Task: estimate the DD-RSH-CAM result for Pd on Bi's site in BiSbTe3 (space group P2/m) (an ordered alloy).
Answer: distance from the Pd atom to its nearest neighbour, Te (charge 0) 2.71 Å, displacement of the Pd atom from the lattice site (charge 0) 0.29 Å, distance from the Pd atom to its nearest neighbour, Te (charge -1) 2.67 Å, displacement of the Pd atom from the lattice site (charge -1) 0.25 Å, distance from the Pd atom to its nearest neighbour, Te (charge -2) 2.79 Å and displacement of the Pd atom from the lattice site (charge -2) 0.15 Å